PBEsol run on diffusion of nitrogen in bulk tungsten (remark: the same calculation in r2SCAN missed its lab check) finished: diffusion activation energy Q, including any defect formation = 0.76 eV
PBEsol run on H diffusion along the Σ3 (112)[1-10] symmetric tilt grain boundary in fcc Ir (remark: the same calculation in r2SCAN missed its lab check) finished: E_a along [1-10], with any defect formation energy included = 0.07 eV, E_a along [11-1], with any defect formation energy included = 0.89 eV, change in diffusion activation energy from bulk to boundary (direction of lowest activation energy) = -0.36 eV, ΔQ + E_seg for the direction of lowest activation energy, with ΔQ = Q_gb − Q_bulk = -0.99 eV